Computed values

Compound  Space group  System  Theory  Work function φ [eV]
Ru5Si3 (041)  Pbam  -  r²SCAN  4.8
TaPdPt2 (001)  I4/mmm  -  r²SCAN  4.6
TiNiPt2 (111)  P4/mmm  spin-restricted  r²SCAN  5.2
LuS2  P4/nmm  (110) surface  r2SCAN+rVV10  4.2